DFT results

According to TASK, a complex of one oxygen vacancy and 2 hydrogen atoms near the interface of amorphous Al$_2$O$_3$ with the β-Ga$_2$O$_3$($\bar{2}$01) substrate (3.1 Å into the a-Al$_2$O$_3$ from interface 1) (remark: one site in one model; shallow levels aren't counted; the passivant doesn't stay bonded at the defect; its depth differs with its charge) has a stable charge with the Fermi level at the VBM of β-Ga$_2$O$_3$ of 4 e and a preferred charge state for Fermi level at CBM (β-Ga$_2$O$_3$) of 2 e.